Relaxed structures from a DFT study of Cu substituting for Ni at the coincidence interface of NiAl(110) with Ta-terminated WC-type TaN(0001)

They can include metastable forms and reference structures, such as a clean host or a free molecule. Learned potentials proposed many of the starting structures, and made any amorphous part.

A periodic cell (Al78CuN60Ni77Ta80), relaxed in r2SCAN with the first 66 atoms held:
296
Lattice="-8.5906 8.0993 0 -5.7271 -12.149 0 -0.0582 0.4346 23.472" pbc="T T T"
Ni -6.718 -8.091 0.208
Ni -8.602 -3.862 0.227
Ni -9.191 -7.837 0.317
Ni -6.102 -4.305 0.259
Ni -3.56 -4.176 0.258
Ni -12.082 -3.805 0.308
Ni -11.728 -0.152 0.332
Ni -0.564 -0.095 0.284
Ni -8.913 0.208 0.302
Ni -9.167 4.173 0.252
Ni -5.968 4.305 0.345
Al -4.942 -9.923 0.364
Al -4.818 -6.424 0.356
Al -10.448 -5.653 0.384
Al -2.179 -2.166 0.442
Al -10.343 -2.115 0.378
Al -7.555 -1.764 0.414
Al -1.997 1.885 0.4
Al -10.459 2.085 0.374
Al -7.443 2.376 0.408
Al -7.668 6.096 0.378
Al -4.993 -2.033 0.492
Ni -3.462 -0.178 0.512
Ni -6.156 0.343 0.475
Al -4.598 2.141 0.517
Al -7.687 -6.005 0.758
N -4.347 -6.405 20.047
N -5.057 -9.253 20.054
N -7.192 -7.238 20.104
N -9.377 -5.212 20.108
N -6.496 -4.389 20.088
N -3.619 -3.574 20.053
N -11.529 -3.186 20.069
N -8.662 -2.391 20.101
N -5.774 -1.571 20.094
N -2.891 -0.736 20.09
N -10.801 -0.348 20.075
N -7.946 0.446 20.101
N -5.075 1.257 20.11
N -2.199 2.089 20.079
N -10.095 2.502 20.054
N -7.24 3.281 20.074
N -4.354 4.089 20.077
N -9.35 5.323 20.077
N -6.504 6.116 20.08
N -8.64 8.171 20.066
Ta -6.258 -10.439 21.516
Ta -8.389 -8.433 21.543
Ta -5.473 -7.631 21.539
Ta -10.57 -6.49 21.504
Ta -4.807 -4.744 21.475
Ta -12.706 -4.4 21.525
Ta -6.971 -2.798 21.55
Ta -4.045 -1.955 21.532
Ta -12.017 -1.556 21.528
Ta -1.183 -1.141 21.531
Ta -9.159 -0.771 21.541
Ta -11.3 1.288 21.519
Ta -8.502 2.066 21.524
Ta -5.632 2.887 21.543
Ta -10.563 4.123 21.522
Ta -7.689 4.861 21.549
Ta -7.681 -5.612 21.599
Ta -9.924 -3.611 21.555
Ta -6.274 0.002 21.598
Ta -3.388 0.92 21.597
Ni -3.379 -6.102 2.349
Ni -11.928 -1.972 2.34
Ni -6.304 -10.111 2.407
Al -4.818 -8.116 2.394
Ni -11.885 -5.939 2.377
Al -4.809 -4.051 2.412
Al -13.407 -3.99 2.357
Al -1.966 -4.041 2.373
Al -10.445 -3.923 2.402
Ni -8.964 -1.926 2.429
Al -1.956 -0.01 2.428
Al -10.434 0.054 2.373
Ni -9.016 2.123 2.375
Al -7.603 4.18 2.378
Ni -9.122 6.114 2.381
Al -7.7 -8.069 2.474
Ni -6.167 -6.07 2.539
Al -7.588 -3.967 2.47
Ni -3.459 -2.009 2.509
Ni -6.226 -1.931 2.54
Al -7.605 0.132 2.451
Al -4.805 0.07 2.517
Ni -6.151 2.143 2.494
Ni -3.339 2.054 2.526
Al -4.756 4.153 2.456
Ni -9.133 -5.989 2.582
Ni -11.94 -3.954 4.382
Ni -3.363 -3.968 4.421
Al -13.378 -1.962 4.388
Al -10.483 -1.96 4.41
Al -1.92 -1.974 4.447
Ni -11.909 0.045 4.386
Ni -0.493 0.043 4.415
Al -10.496 2.09 4.393
Ni -9.064 4.121 4.376
Al -7.63 6.143 4.406
Al -7.647 -10.067 4.484
Ni -9.101 -8.023 4.521
Ni -6.222 -8.034 4.459
Al -10.541 -5.995 4.521
Al -7.65 -6.016 4.524
Al -4.748 -6.029 4.465
Ni -9.062 -3.994 4.483
Ni -6.215 -4.019 4.491
Al -7.641 -1.964 4.52
Al -4.811 -1.962 4.532
Ni -3.363 0.045 4.51
Ni -9.051 0.071 4.458
Ni -6.223 0.082 4.537
Al -7.638 2.107 4.471
Al -4.778 2.091 4.532
Ni -6.197 4.106 4.452
Ni -6.196 -10.026 6.437
Al -4.745 -8.021 6.43
Ni -3.327 -5.97 6.438
Al -13.376 -3.977 6.406
Ni -11.937 -1.967 6.403
Al -10.505 0.067 6.434
Al -10.487 4.127 6.422
Al -7.615 4.104 6.447
Ni -9.043 6.137 6.447
Al -7.638 -8.016 6.512
Ni -11.965 -5.991 6.515
Ni -6.198 -6.014 6.52
Al -10.516 -3.999 6.477
Al -7.655 -3.987 6.547
Al -4.803 -3.967 6.463
Ni -9.093 -1.973 6.5
Ni -3.333 -1.955 6.498
Al -7.663 0.061 6.538
Al -1.906 0.078 6.458
Ni -9.088 2.099 6.464
Ni -3.338 2.108 6.521
Ni -9.093 -6.022 6.568
Ni -6.227 -1.945 6.562
Al -4.774 0.07 6.559
Ni -6.214 2.061 6.555
Al -4.802 4.11 6.554
Ni -12.025 -4.017 8.436
Ni -3.388 -3.937 8.382
Al -13.362 -1.941 8.439
Ni -11.902 0.037 8.439
Ni -0.48 0.115 8.409
Ni -9.02 4.088 8.393
Al -7.598 -9.982 8.516
Ni -6.124 -7.966 8.473
Al -4.734 -5.964 8.493
Al -10.552 -2.025 8.472
Al -1.846 -1.918 8.483
Ni -9.162 0.019 8.522
Ni -3.242 0.106 8.53
Al -7.699 2.025 8.544
Al -10.543 2.073 8.474
Al -7.665 6.093 8.536
Ni -9.039 -8.001 8.575
Al -10.568 -6.067 8.569
Al -7.619 -5.951 8.575
Ni -9.14 -4.005 8.587
Ni -6.16 -3.931 8.568
Al -7.664 -1.968 8.554
Al -4.733 -1.885 8.557
Ni -6.237 0.067 8.615
Al -4.723 2.08 8.582
Ni -6.259 4.022 8.604
Al -10.523 4.138 10.193
Al -13.584 -4.028 10.444
Ni -11.993 -2.221 10.448
Ni -6.126 -9.786 10.471
Al -4.586 -7.974 10.466
Al -7.447 -7.771 10.546
Al -10.801 -4.261 10.53
Al -1.842 0.265 10.542
Ni -5.966 -5.848 10.59
Ni -3.46 -5.782 10.614
Al -7.62 -4.05 10.575
Al -4.719 -3.625 10.567
Ni -6.365 -1.767 10.644
Al -10.595 -0.112 10.552
Al -4.641 -0.07 10.576
Al -7.818 0.237 10.591
Ni -6.018 1.9 10.618
Al -7.704 3.714 10.597
Al -4.741 4.123 10.581
Ni -9.144 -5.958 10.696
Cu -9.134 -2.126 10.651
Ni -2.914 -1.836 10.706
Ni -3.19 2.247 10.658
Ni -8.988 5.869 10.698
Ni -6.465 5.927 10.707
Ni -9.6 2.045 10.761
Ta -6.288 -10.524 12.83
Ta -11.993 -1.505 12.832
Ta -10.555 4.107 12.824
Ta -8.5 -8.455 12.909
Ta -5.635 -7.643 12.89
Ta -10.556 -6.406 12.899
Ta -7.682 -5.666 12.886
Ta -4.85 -4.871 12.92
Ta -12.639 -4.389 12.889
Ta -9.776 -3.567 12.903
Ta -6.984 -2.775 12.907
Ta -4.189 -1.994 12.871
Ta -1.247 -1.183 12.882
Ta -9.117 -0.714 12.917
Ta -6.277 0.064 12.898
Ta -3.427 0.854 12.891
Ta -11.259 1.284 12.878
Ta -8.328 2.094 12.89
Ta -5.569 2.912 12.909
Ta -7.671 4.971 12.951
N -5.079 -9.271 14.321
N -3.652 -3.592 14.319
N -11.486 -3.163 14.333
N -2.934 -0.769 14.33
N -10.792 -0.34 14.343
N -2.223 2.069 14.336
N -10.058 2.481 14.319
N -9.361 5.329 14.34
N -8.642 8.149 14.33
N -7.24 -7.247 14.364
N -4.356 -6.44 14.351
N -9.348 -5.205 14.351
N -6.506 -4.412 14.353
N -8.638 -2.359 14.367
N -5.798 -1.566 14.359
N -7.916 0.466 14.37
N -5.07 1.274 14.356
N -7.208 3.315 14.383
N -4.366 4.122 14.376
N -6.482 6.145 14.368
Ta -6.262 -10.477 15.75
Ta -10.557 4.107 15.741
Ta -8.414 -8.453 15.78
Ta -5.55 -7.647 15.763
Ta -10.554 -6.414 15.785
Ta -7.696 -5.614 15.781
Ta -4.831 -4.807 15.767
Ta -12.701 -4.387 15.764
Ta -9.838 -3.58 15.775
Ta -6.978 -2.78 15.783
Ta -4.116 -1.971 15.763
Ta -11.988 -1.56 15.75
Ta -1.254 -1.156 15.761
Ta -9.123 -0.747 15.781
Ta -6.26 0.058 15.785
Ta -3.4 0.862 15.773
Ta -11.272 1.274 15.759
Ta -8.408 2.089 15.776
Ta -5.546 2.895 15.788
Ta -7.694 4.924 15.788
N -5.068 -9.26 17.198
N -7.218 -7.233 17.221
N -4.353 -6.426 17.201
N -9.359 -5.207 17.225
N -6.506 -4.401 17.22
N -3.632 -3.584 17.199
N -11.509 -3.18 17.208
N -8.647 -2.373 17.225
N -5.783 -1.564 17.223
N -2.92 -0.751 17.213
N -10.796 -0.348 17.207
N -7.93 0.459 17.225
N -5.066 1.267 17.229
N -2.205 2.078 17.213
N -10.08 2.491 17.199
N -7.216 3.294 17.225
N -4.353 4.101 17.225
N -9.367 5.324 17.206
N -6.499 6.136 17.218
N -8.646 8.159 17.201
Ta -6.26 -10.467 18.643
Ta -5.545 -7.631 18.648
Ta -4.83 -4.796 18.637
Ta -12.704 -4.398 18.648
Ta -11.989 -1.56 18.644
Ta -11.274 1.277 18.641
Ta -10.555 4.115 18.637
Ta -8.408 -8.448 18.663
Ta -10.557 -6.427 18.66
Ta -7.693 -5.614 18.682
Ta -9.843 -3.591 18.666
Ta -6.981 -2.778 18.669
Ta -4.109 -1.958 18.656
Ta -1.247 -1.15 18.652
Ta -9.127 -0.758 18.664
Ta -6.261 0.051 18.68
Ta -3.396 0.868 18.673
Ta -8.414 2.076 18.657
Ta -5.548 2.88 18.67
Ta -7.695 4.916 18.659

A periodic cell (Al78CuN60Ni77Ta80), relaxed in r2SCAN with the first 66 atoms held:
296
Lattice="-8.5906 8.0993 0 -5.7271 -12.149 0 -0.0582 0.4346 23.472" pbc="T T T"
Ni -6.718 -8.091 0.208
Ni -8.602 -3.862 0.227
Ni -9.191 -7.837 0.317
Ni -6.102 -4.305 0.259
Ni -3.56 -4.176 0.258
Ni -12.082 -3.805 0.308
Ni -11.728 -0.152 0.332
Ni -0.564 -0.095 0.284
Ni -8.913 0.208 0.302
Ni -9.167 4.173 0.252
Ni -5.968 4.305 0.345
Al -4.942 -9.923 0.364
Al -4.818 -6.424 0.356
Al -10.448 -5.653 0.384
Al -2.179 -2.166 0.442
Al -10.343 -2.115 0.378
Al -7.555 -1.764 0.414
Al -1.997 1.885 0.4
Al -10.459 2.085 0.374
Al -7.443 2.376 0.408
Al -7.668 6.096 0.378
Al -4.993 -2.033 0.492
Ni -3.462 -0.178 0.512
Ni -6.156 0.343 0.475
Al -4.598 2.141 0.517
Al -7.687 -6.005 0.758
N -4.347 -6.405 20.047
N -5.057 -9.253 20.054
N -7.192 -7.238 20.104
N -9.377 -5.212 20.108
N -6.496 -4.389 20.088
N -3.619 -3.574 20.053
N -11.529 -3.186 20.069
N -8.662 -2.391 20.101
N -5.774 -1.571 20.094
N -2.891 -0.736 20.09
N -10.801 -0.348 20.075
N -7.946 0.446 20.101
N -5.075 1.257 20.11
N -2.199 2.089 20.079
N -10.095 2.502 20.054
N -7.24 3.281 20.074
N -4.354 4.089 20.077
N -9.35 5.323 20.077
N -6.504 6.116 20.08
N -8.64 8.171 20.066
Ta -6.258 -10.439 21.516
Ta -8.389 -8.433 21.543
Ta -5.473 -7.631 21.539
Ta -10.57 -6.49 21.504
Ta -4.807 -4.744 21.475
Ta -12.706 -4.4 21.525
Ta -6.971 -2.798 21.55
Ta -4.045 -1.955 21.532
Ta -12.017 -1.556 21.528
Ta -1.183 -1.141 21.531
Ta -9.159 -0.771 21.541
Ta -11.3 1.288 21.519
Ta -8.502 2.066 21.524
Ta -5.632 2.887 21.543
Ta -10.563 4.123 21.522
Ta -7.689 4.861 21.549
Ta -7.681 -5.612 21.599
Ta -9.924 -3.611 21.555
Ta -6.274 0.002 21.598
Ta -3.388 0.92 21.597
Ni -11.929 -1.973 2.341
Ni -6.305 -10.112 2.407
Al -4.819 -8.118 2.393
Ni -3.379 -6.105 2.35
Ni -11.887 -5.941 2.379
Al -4.81 -4.053 2.412
Al -13.408 -3.992 2.357
Al -1.969 -4.041 2.375
Al -10.448 -3.924 2.4
Ni -8.965 -1.928 2.429
Al -1.961 -0.012 2.426
Al -10.434 0.054 2.373
Ni -9.019 2.123 2.377
Al -7.607 4.179 2.378
Ni -9.124 6.113 2.382
Al -7.703 -8.072 2.472
Ni -6.168 -6.073 2.538
Al -7.586 -3.968 2.465
Ni -3.463 -2.011 2.511
Ni -6.228 -1.932 2.542
Al -7.607 0.131 2.452
Al -4.808 0.069 2.518
Ni -6.154 2.143 2.495
Ni -3.341 2.051 2.527
Al -4.758 4.151 2.454
Ni -9.137 -5.991 2.579
Ni -11.94 -3.958 4.382
Ni -3.371 -3.97 4.425
Al -13.377 -1.964 4.388
Al -10.484 -1.96 4.41
Al -1.924 -1.977 4.449
Ni -11.91 0.044 4.383
Ni -0.504 0.041 4.405
Al -10.499 2.091 4.397
Ni -9.066 4.123 4.378
Ni -6.201 4.096 4.447
Al -7.632 6.14 4.408
Al -7.651 -10.069 4.485
Ni -9.107 -8.027 4.518
Ni -6.224 -8.039 4.456
Al -10.544 -6.001 4.521
Al -7.655 -6.021 4.522
Al -4.753 -6.031 4.464
Ni -9.056 -3.995 4.466
Ni -6.22 -4.022 4.489
Al -7.645 -1.963 4.522
Al -4.82 -1.963 4.538
Ni -3.369 0.042 4.512
Ni -9.055 0.071 4.46
Ni -6.229 0.082 4.54
Al -7.644 2.105 4.474
Al -4.781 2.086 4.533
Ni -6.196 -10.033 6.436
Al -4.75 -8.023 6.423
Ni -3.339 -5.972 6.439
Al -13.395 -3.977 6.383
Ni -11.931 -1.97 6.412
Al -10.508 0.067 6.436
Al -10.495 4.124 6.425
Al -7.62 4.101 6.45
Al -7.645 -8.022 6.507
Ni -11.968 -5.989 6.524
Ni -6.206 -6.018 6.517
Al -10.501 -3.998 6.45
Al -7.658 -3.989 6.543
Al -4.815 -3.966 6.466
Ni -9.1 -1.976 6.505
Ni -3.338 -1.957 6.5
Al -7.67 0.059 6.545
Al -1.911 0.073 6.46
Ni -9.092 2.095 6.472
Ni -3.342 2.102 6.522
Ni -9.044 6.134 6.45
Ni -9.099 -6.021 6.573
Ni -6.249 -1.946 6.578
Al -4.783 0.064 6.56
Ni -6.218 2.059 6.555
Al -4.805 4.107 6.552
Cu -12.029 -4.019 8.448
Ni -3.406 -3.938 8.384
Al -13.373 -1.921 8.436
Ni -11.915 0.043 8.428
Ni -0.481 0.106 8.414
Ni -9.036 4.067 8.4
Al -7.6 -9.995 8.514
Ni -6.135 -7.969 8.463
Al -4.751 -5.961 8.498
Al -10.522 -2.004 8.505
Al -1.856 -1.926 8.484
Ni -9.17 0.034 8.535
Ni -3.253 0.097 8.531
Al -10.561 2.072 8.475
Al -7.686 6.057 8.544
Ni -9.031 -8.02 8.576
Al -10.552 -6.098 8.579
Al -7.62 -5.957 8.576
Ni -9.136 -4.017 8.569
Ni -6.183 -3.924 8.573
Al -7.699 -1.965 8.592
Al -4.747 -1.889 8.56
Ni -6.238 0.063 8.616
Al -7.699 2.02 8.55
Al -4.728 2.074 8.584
Ni -6.262 4.017 8.603
Al -10.546 4.128 10.194
Ni -6.116 -9.803 10.466
Al -4.596 -7.97 10.456
Al -7.434 -7.794 10.543
Al -10.753 -4.265 10.55
Al -13.611 -4.042 10.478
Ni -11.992 -2.242 10.455
Al -1.857 0.258 10.541
Ni -6.008 -5.827 10.594
Ni -3.491 -5.78 10.63
Al -7.678 -4.013 10.577
Al -4.746 -3.62 10.57
Al -10.599 -0.133 10.552
Al -4.65 -0.078 10.579
Al -7.831 0.215 10.592
Ni -6.028 1.894 10.619
Al -7.711 3.713 10.599
Al -4.745 4.118 10.582
Ni -9.103 -5.99 10.692
Ni -9.179 -2.117 10.67
Ni -6.385 -1.765 10.652
Ni -2.92 -1.844 10.704
Ni -3.193 2.242 10.658
Ni -9.001 5.855 10.695
Ni -6.471 5.935 10.707
Ni -9.614 2.036 10.756
Ta -6.285 -10.526 12.829
Ta -11.986 -1.508 12.83
Ta -10.548 4.108 12.825
Ta -8.499 -8.455 12.906
Ta -5.625 -7.644 12.889
Ta -10.552 -6.404 12.898
Ta -7.678 -5.666 12.886
Ta -4.845 -4.871 12.923
Ta -12.629 -4.388 12.893
Ta -9.769 -3.556 12.904
Ta -6.976 -2.777 12.907
Ta -4.19 -1.992 12.87
Ta -1.243 -1.182 12.881
Ta -9.115 -0.719 12.909
Ta -6.278 0.065 12.901
Ta -3.427 0.855 12.892
Ta -11.253 1.282 12.877
Ta -8.33 2.088 12.888
Ta -5.569 2.912 12.908
Ta -7.668 4.972 12.952
N -5.076 -9.271 14.321
N -3.649 -3.592 14.319
N -11.48 -3.163 14.336
N -2.933 -0.768 14.33
N -10.788 -0.341 14.343
N -2.221 2.069 14.334
N -10.055 2.481 14.319
N -9.358 5.33 14.339
N -8.638 8.149 14.33
N -7.236 -7.247 14.362
N -4.353 -6.44 14.351
N -9.343 -5.203 14.352
N -6.503 -4.412 14.355
N -8.636 -2.357 14.365
N -5.797 -1.566 14.361
N -7.914 0.466 14.373
N -5.069 1.274 14.356
N -7.207 3.315 14.381
N -4.364 4.123 14.374
N -6.478 6.145 14.369
Ta -6.26 -10.476 15.749
Ta -10.555 4.107 15.741
Ta -8.412 -8.453 15.778
Ta -5.547 -7.647 15.763
Ta -10.551 -6.414 15.785
Ta -7.693 -5.614 15.781
Ta -4.829 -4.807 15.769
Ta -12.698 -4.387 15.765
Ta -9.834 -3.58 15.776
Ta -6.975 -2.779 15.784
Ta -4.114 -1.971 15.764
Ta -11.986 -1.56 15.75
Ta -1.252 -1.156 15.76
Ta -9.121 -0.747 15.781
Ta -6.259 0.058 15.785
Ta -3.398 0.862 15.773
Ta -11.269 1.273 15.759
Ta -8.406 2.088 15.776
Ta -5.544 2.895 15.787
Ta -7.691 4.924 15.787
N -5.066 -9.26 17.198
N -7.216 -7.233 17.221
N -4.351 -6.427 17.201
N -9.357 -5.207 17.226
N -6.504 -4.402 17.221
N -3.63 -3.584 17.199
N -11.508 -3.179 17.209
N -8.645 -2.373 17.225
N -5.781 -1.564 17.223
N -2.918 -0.751 17.213
N -10.794 -0.348 17.207
N -7.928 0.46 17.225
N -5.065 1.267 17.229
N -2.203 2.078 17.212
N -10.079 2.491 17.199
N -7.215 3.294 17.225
N -4.352 4.101 17.225
N -9.366 5.324 17.206
N -6.497 6.136 17.218
N -8.645 8.159 17.201
Ta -6.259 -10.467 18.642
Ta -5.544 -7.631 18.648
Ta -4.829 -4.796 18.637
Ta -12.704 -4.398 18.649
Ta -11.988 -1.56 18.644
Ta -11.273 1.277 18.641
Ta -10.554 4.115 18.637
Ta -8.407 -8.448 18.663
Ta -10.556 -6.427 18.66
Ta -7.692 -5.614 18.683
Ta -9.842 -3.591 18.666
Ta -6.98 -2.778 18.67
Ta -4.109 -1.958 18.656
Ta -1.246 -1.15 18.652
Ta -9.127 -0.758 18.664
Ta -6.26 0.051 18.68
Ta -3.395 0.868 18.673
Ta -8.413 2.076 18.657
Ta -5.547 2.88 18.67
Ta -7.695 4.916 18.659

A periodic cell (Al78CuN60Ni77Ta80), relaxed in r2SCAN with the first 66 atoms held:
296
Lattice="-8.5906 8.0993 0 -5.7271 -12.149 0 -0.0582 0.4346 23.472" pbc="T T T"
Ni -6.718 -8.091 0.208
Ni -8.602 -3.862 0.227
Ni -9.191 -7.837 0.317
Ni -6.102 -4.305 0.259
Ni -3.56 -4.176 0.258
Ni -12.082 -3.805 0.308
Ni -11.728 -0.152 0.332
Ni -0.564 -0.095 0.284
Ni -8.913 0.208 0.302
Ni -9.167 4.173 0.252
Ni -5.968 4.305 0.345
Al -4.942 -9.923 0.364
Al -4.818 -6.424 0.356
Al -10.448 -5.653 0.384
Al -2.179 -2.166 0.442
Al -10.343 -2.115 0.378
Al -7.555 -1.764 0.414
Al -1.997 1.885 0.4
Al -10.459 2.085 0.374
Al -7.443 2.376 0.408
Al -7.668 6.096 0.378
Al -4.993 -2.033 0.492
Ni -3.462 -0.178 0.512
Ni -6.156 0.343 0.475
Al -4.598 2.141 0.517
Al -7.687 -6.005 0.758
N -4.347 -6.405 20.047
N -5.057 -9.253 20.054
N -7.192 -7.238 20.104
N -9.377 -5.212 20.108
N -6.496 -4.389 20.088
N -3.619 -3.574 20.053
N -11.529 -3.186 20.069
N -8.662 -2.391 20.101
N -5.774 -1.571 20.094
N -2.891 -0.736 20.09
N -10.801 -0.348 20.075
N -7.946 0.446 20.101
N -5.075 1.257 20.11
N -2.199 2.089 20.079
N -10.095 2.502 20.054
N -7.24 3.281 20.074
N -4.354 4.089 20.077
N -9.35 5.323 20.077
N -6.504 6.116 20.08
N -8.64 8.171 20.066
Ta -6.258 -10.439 21.516
Ta -8.389 -8.433 21.543
Ta -5.473 -7.631 21.539
Ta -10.57 -6.49 21.504
Ta -4.807 -4.744 21.475
Ta -12.706 -4.4 21.525
Ta -6.971 -2.798 21.55
Ta -4.045 -1.955 21.532
Ta -12.017 -1.556 21.528
Ta -1.183 -1.141 21.531
Ta -9.159 -0.771 21.541
Ta -11.3 1.288 21.519
Ta -8.502 2.066 21.524
Ta -5.632 2.887 21.543
Ta -10.563 4.123 21.522
Ta -7.689 4.861 21.549
Ta -7.681 -5.612 21.599
Ta -9.924 -3.611 21.555
Ta -6.274 0.002 21.598
Ta -3.388 0.92 21.597
Ni -3.382 -6.099 2.347
Ni -11.928 -1.969 2.342
Ni -6.304 -10.108 2.408
Al -4.819 -8.114 2.395
Ni -11.885 -5.937 2.377
Al -13.408 -3.987 2.358
Al -4.812 -4.048 2.412
Al -1.969 -4.037 2.373
Al -10.446 -3.92 2.404
Ni -8.965 -1.923 2.431
Al -1.957 -0.009 2.428
Al -10.436 0.058 2.373
Ni -9.017 2.127 2.374
Al -7.603 4.183 2.377
Ni -9.123 6.116 2.381
Al -7.702 -8.068 2.473
Ni -6.17 -6.07 2.538
Al -7.59 -3.964 2.471
Ni -3.461 -2.007 2.511
Ni -6.228 -1.928 2.542
Al -7.606 0.135 2.451
Al -4.807 0.072 2.517
Ni -6.151 2.146 2.492
Ni -3.339 2.054 2.526
Al -4.756 4.155 2.455
Ni -9.134 -5.987 2.581
Ni -3.37 -3.961 4.421
Ni -11.94 -3.948 4.382
Al -13.377 -1.956 4.392
Al -10.485 -1.952 4.413
Al -1.922 -1.968 4.446
Ni -0.494 0.05 4.415
Ni -11.911 0.053 4.388
Al -10.497 2.097 4.39
Ni -9.065 4.129 4.372
Ni -6.196 4.113 4.449
Al -7.631 6.15 4.405
Al -7.649 -10.062 4.485
Ni -9.101 -8.019 4.521
Ni -6.226 -8.031 4.459
Al -10.54 -5.988 4.522
Al -7.654 -6.009 4.525
Al -4.755 -6.024 4.46
Ni -9.063 -3.984 4.485
Ni -6.219 -4.014 4.491
Al -7.643 -1.957 4.524
Al -4.817 -1.955 4.537
Ni -9.052 0.079 4.458
Ni -6.225 0.088 4.538
Ni -3.366 0.05 4.509
Al -7.638 2.114 4.468
Al -4.778 2.097 4.53
Ni -6.199 -10.016 6.437
Al -4.75 -8.013 6.429
Ni -3.339 -5.961 6.422
Al -13.38 -3.967 6.404
Ni -11.933 -1.957 6.416
Al -10.507 0.074 6.435
Al -10.488 4.135 6.414
Al -7.617 4.111 6.443
Ni -9.044 6.142 6.447
Al -7.643 -8.005 6.514
Ni -11.969 -5.983 6.514
Ni -6.201 -6.004 6.519
Al -10.521 -3.989 6.477
Al -7.653 -3.976 6.548
Al -4.812 -3.954 6.466
Ni -9.098 -1.964 6.508
Ni -3.334 -1.947 6.498
Al -7.666 0.067 6.54
Al -1.909 0.087 6.458
Ni -9.084 2.105 6.459
Ni -6.212 2.069 6.549
Ni -3.341 2.117 6.522
Ni -9.093 -6.005 6.577
Ni -6.238 -1.932 6.581
Al -4.775 0.077 6.56
Al -4.8 4.121 6.552
Ni -12.036 -4.005 8.432
Ni -3.385 -3.934 8.371
Al -13.368 -1.925 8.439
Ni -11.907 0.053 8.435
Ni -0.483 0.129 8.406
Al -10.554 2.09 8.435
Ni -9.026 4.101 8.393
Al -7.597 -9.965 8.522
Ni -6.128 -7.951 8.473
Al -4.739 -5.949 8.494
Al -10.541 -2.022 8.504
Al -1.851 -1.897 8.481
Ni -9.17 0.022 8.528
Ni -3.243 0.124 8.533
Al -7.695 2.03 8.54
Al -7.668 6.105 8.534
Ni -9.041 -7.988 8.581
Al -10.576 -6.056 8.571
Al -7.617 -5.938 8.58
Ni -9.139 -4.007 8.568
Ni -6.165 -3.912 8.583
Al -7.692 -1.967 8.589
Al -4.729 -1.878 8.56
Ni -6.237 0.069 8.61
Al -4.73 2.09 8.585
Ni -6.26 4.033 8.589
Al -10.538 4.195 10.186
Al -13.581 -4.014 10.442
Ni -12.014 -2.199 10.448
Ni -6.118 -9.755 10.489
Al -4.581 -7.937 10.466
Al -10.771 -4.196 10.502
Al -1.833 0.292 10.543
Al -7.449 -7.745 10.551
Ni -5.963 -5.815 10.601
Ni -3.431 -5.759 10.6
Al -7.674 -4.026 10.577
Al -4.706 -3.618 10.568
Ni -6.353 -1.786 10.643
Al -10.599 -0.154 10.555
Al -4.651 -0.057 10.575
Al -7.812 0.17 10.581
Ni -6.056 1.898 10.614
Al -7.677 3.756 10.586
Al -4.753 4.124 10.579
Ni -9.182 -5.955 10.7
Ni -9.158 -2.113 10.665
Ni -2.905 -1.789 10.727
Cu -9.586 2.049 10.719
Ni -3.2 2.256 10.656
Ni -8.972 5.888 10.703
Ni -6.438 5.971 10.7
Ta -6.281 -10.524 12.834
Ta -11.989 -1.512 12.83
Ta -10.553 4.103 12.822
Ta -8.499 -8.46 12.907
Ta -5.636 -7.647 12.891
Ta -10.557 -6.406 12.9
Ta -7.683 -5.669 12.883
Ta -4.847 -4.87 12.919
Ta -12.635 -4.391 12.887
Ta -9.774 -3.566 12.895
Ta -6.979 -2.779 12.904
Ta -4.192 -1.995 12.873
Ta -1.245 -1.178 12.883
Ta -9.117 -0.721 12.914
Ta -6.278 0.062 12.899
Ta -3.425 0.849 12.89
Ta -11.255 1.283 12.879
Ta -8.316 2.087 12.903
Ta -5.568 2.909 12.907
Ta -7.672 4.973 12.952
N -5.077 -9.272 14.322
N -4.354 -6.443 14.348
N -3.65 -3.592 14.318
N -11.482 -3.165 14.333
N -2.933 -0.77 14.331
N -10.789 -0.343 14.343
N -2.221 2.067 14.335
N -10.058 2.481 14.324
N -9.359 5.33 14.34
N -8.639 8.149 14.332
N -7.239 -7.248 14.363
N -9.346 -5.207 14.35
N -6.505 -4.414 14.352
N -8.639 -2.36 14.361
N -5.799 -1.568 14.36
N -7.915 0.462 14.374
N -5.068 1.271 14.355
N -7.206 3.314 14.382
N -4.365 4.119 14.375
N -6.481 6.144 14.369
Ta -11.987 -1.562 15.75
Ta -10.556 4.106 15.742
Ta -6.261 -10.477 15.751
Ta -8.413 -8.454 15.779
Ta -5.548 -7.648 15.763
Ta -10.553 -6.416 15.785
Ta -7.695 -5.615 15.78
Ta -4.83 -4.808 15.767
Ta -12.699 -4.388 15.764
Ta -9.836 -3.582 15.773
Ta -6.976 -2.781 15.782
Ta -4.115 -1.972 15.764
Ta -1.253 -1.157 15.761
Ta -9.122 -0.749 15.782
Ta -6.259 0.056 15.786
Ta -3.399 0.861 15.773
Ta -11.27 1.272 15.759
Ta -8.407 2.087 15.778
Ta -5.544 2.893 15.788
Ta -7.692 4.923 15.788
N -5.067 -9.26 17.198
N -7.217 -7.234 17.22
N -4.352 -6.427 17.201
N -9.358 -5.208 17.225
N -6.505 -4.403 17.22
N -3.631 -3.585 17.199
N -11.508 -3.18 17.208
N -8.646 -2.375 17.224
N -5.782 -1.565 17.223
N -2.919 -0.751 17.213
N -10.795 -0.349 17.207
N -7.928 0.459 17.226
N -5.065 1.266 17.229
N -2.204 2.077 17.213
N -10.08 2.49 17.2
N -7.215 3.293 17.226
N -4.353 4.1 17.225
N -9.366 5.323 17.206
N -6.498 6.135 17.218
N -8.645 8.158 17.201
Ta -6.259 -10.467 18.643
Ta -5.544 -7.631 18.648
Ta -4.829 -4.797 18.637
Ta -12.704 -4.398 18.648
Ta -11.988 -1.561 18.644
Ta -11.273 1.276 18.641
Ta -10.555 4.115 18.637
Ta -8.408 -8.448 18.663
Ta -10.556 -6.428 18.66
Ta -7.693 -5.614 18.682
Ta -9.842 -3.592 18.666
Ta -6.98 -2.779 18.669
Ta -4.109 -1.959 18.656
Ta -1.246 -1.15 18.652
Ta -9.127 -0.759 18.664
Ta -6.26 0.051 18.68
Ta -3.396 0.868 18.673
Ta -8.413 2.076 18.657
Ta -5.547 2.88 18.67
Ta -7.695 4.916 18.659
